compound; symmetry; case; theory; volume [Å³/atom]
orthorhombic Mg3FeInN4; C2221; -; r2SCAN meta-GGA; 13
monoclinic Ge2WSe7; C2; -; r2SCAN+rVV10; 26
triclinic Nb2O4(SeO3); P-1; spin polarization neglected; r2SCAN+rVV10; 13
monoclinic CuPtS2; P2/m; -; r2SCAN+rVV10; 18
ScTaO3S; P4/nmm; -; r2SCAN+rVV10; 12
triclinic CaAg2VO4; P1; -; r2SCAN+U; 15
CaNiScO4; P21/c; -; r2SCAN+U; 11
tetragonal MoF4; I4/mmm; -; r2SCAN+U+rVV10; 13
orthorhombic GeTeSe; I212121; -; r2SCAN+rVV10; 31
tetragonal ScB; I41/amd; -; r2SCAN meta-GGA; 15
trigonal YAgTa2Te6; P3; -; r2SCAN+rVV10; 29
triclinic Mn4O3(SO4); P1; -; r2SCAN+U; 16